Calculated properties

| formula | symmetry | system | method | result |
|---|---|---|---|---|
| Ga2Al3As5 | I-4m2, No. 119 | ε_biax = -1.6% in the (001) plane | GFN1-xTB (tight binding) | E(ε) − E(0) 3.028 meV per atom; average in-plane normal stress (+ tensile, − compressive) -1.375 GPa |
| Ga5AlN4As2 | P3m1, No. 156 | - | PET-MAD-S 1.6 (machine-learned potential) | elastic stiffness constant C44 56.42 GPa; Poisson's ratio (Hill) 0.293; estimated Vickers hardness (empirical correlation) 8.849 GPa; v_L (polycrystal) 6.014 km s⁻¹; v_t (polycrystal) 3.254 km s⁻¹; Θ_D (elastic) 443.0 K |